When AgW on amorphous ZrO2 is calculated with DFT-r2SCAN (remark: a learned potential made the glass), the workfunction of the detached gate metal is 3.959 eV and the unrelaxed interfacial separation energy per unit area is 0.899 J/m².
We ran r2SCAN+rVV10 with HSE06 band edges on Pnnm FeP2(010) on R-3m GeSb2Te4(0001) and found that its valence band offset Ev(FeP2) − Ev(GeSb2Te4) is -1.03 eV.
When SnO2(110) deposited on Si(110) is calculated with r2SCAN+rVV10, the separation work is 2.57 J/m², the minimum distance across the interface d_min is 1.69 Å and the interface dipole is 0.86 eV.
When O-terminated diamond(100) covered by YCu2 is calculated with r2SCAN with HSE06 band edges (remark: this method failed its lab check), the electron injection barrier is 4.19 eV and the hole injection barrier is 1.11 eV.
We ran DFT-r2SCAN on substitutional O on the C site at the TiC(111)/4H-SiC(000-1) interface (at a coverage of 3.05 × 10¹⁴ atoms cm⁻²) (remark: a lone dopant may differ; an idealized interface; this method failed its lab check on Si and Ge) and found that its interface segregation energy relative to bulk 4H-SiC is -3.02 eV, its interface segregation energy with respect to a bulk-like site in TiC is 1.10 eV, its impurity energy difference between bulk TiC and bulk 4H-SiC, E(TiC) − E(4H-SiC) is -4.12 eV and its dopant-induced shift of the electron Schottky barrier is 0.08 eV.
We ran r2SCAN+rVV10 on YMg(100) deposited on CaMoO4(001) (remark: this method failed a lab check: work of separation) and found that its separation work is 3.31 J/m².
When Ti2AlN(0001) deposited on HfS2(0001) is calculated with r2SCAN+rVV10, the minimum distance across the interface d_min is 2.31 Å and the interface dipole is -0.26 eV.
We ran r2SCAN+rVV10 with HSE06 band edges on NiSi2(110) on a ZnGeAs2(100) substrate (remark: this method failed a lab check: a barrier's change between two metals on one substrate) and found that its electron injection barrier is 0.66 eV and its hole injection barrier is 0.36 eV.
We ran r2SCAN+rVV10 on ZrMo2(110) deposited on AlN(11-20) (remark: this method failed a lab check: work of separation) and found that its separation work is 2.87 J/m².
When a film of AgAlTe2(110) on CuInTe2(110), lattice match 3 is calculated with DFT-HSE06 (remark: this method missed its lab check), the valence band offset Ev(AgAlTe2) − Ev(CuInTe2) is -0.47 eV and the conduction band offset Ec(AgAlTe2) − Ec(CuInTe2) is 0.65 eV.
We ran r2SCAN+rVV10 with HSE06 band edges on Pmc21 AlGaN2(100) [wurtzite (11-20)] on Pnna SnWO4(010) and found that its valence band offset Ev(AlGaN2) − Ev(SnWO4) is 0.23 eV and its conduction band offset Ec(AlGaN2) − Ec(SnWO4) is 2.84 eV.
When a film of AlInN2(010) [wurtzite (10-10)] on WS2(0001) is calculated with r2SCAN+rVV10 with HSE06 band edges, the valence band offset Ev(AlInN2) − Ev(WS2) is -0.31 eV and the conduction band offset Ec(AlInN2) − Ec(WS2) is 0.71 eV.